compound; space group; case; theory; remark; IP [eV]; measured
GaInAl2Se4; -; freestanding sheet; PBE; doubtful; 5.9; -
SnGeSb4Te8; No. 12; freestanding sheet, 2 layers; LDA; -; 4.9; -
GeSiO4; No. 113; (100)-oriented surface, 4.4 Å film; LDA; -; 8.0; -
MoWO4; No. 8; freestanding sheet, 2 layers; PBE+D3(BJ); -; 6.3; -
W2Se3S; No. 8; freestanding sheet, 2 layers; LDA; doubtful; 5.3; -
AlN; -; (10-10)-oriented surface, 8.1 Å film; LDA; -; 5.9; AlN (P63mc): ionisation energy 9.5 eV (air-exposed epitaxial film, unchanged after sputter and anneal, synchrotron ARUPS)
HP3-SiS2; -; (110)-oriented surface, 10.0 Å film; PBE+D3(BJ); -; 6.7; -
zinc-blende BeS; No. 216; (110)-oriented surface, 10.3 Å film; WC; -; 6.5; -
α-Sn; Fd-3m; (001) surface, 8.2 Å film, hydrogen-capped; PBEsol; -; 5.0; -
orthorhombic tridymite (SiO2); No. 20; (110)-oriented surface, 4.4 Å film; HSE06@PBE; -; 9.7; SiO2 (amorphous): ionisation energy 9.4 eV
Sn3TiS7Se; -; freestanding sheet; r2SCAN; -; 6.8; -
monoclinic GeP; C2/m; sheet, 1 layer; LDA; -; 5.9; -